crystal & space group & case & method & remark & (+2/0) transition level above the bulk valence band maximum for the defect in bulk material [eV] \\
\hline
cubic silicon carbide (SiC) & F-43m & interstitial Si at the core of the 90° Shockley partial dislocation with C core atoms, Burgers vector 1/6⟨112⟩, line along ⟨110⟩, glide plane (111), core structure: glide set, with the double-period reconstruction, one defect per 12.3 Å of line & HSE06 on r²SCAN geometries & not checked against measurements; an electronic state is unsure & 1.85 \\